DFT results

We ran MACE-MPA-0 (machine-learned potential) on a substitutional vanadium impurity at the Zn site in ordered Cd₀.₅Hg₀.₂₅Zn₀.₂₅Te in No. 38 (1 in every 4 substituted) and found that its ΔE_sub is 1.4 eV.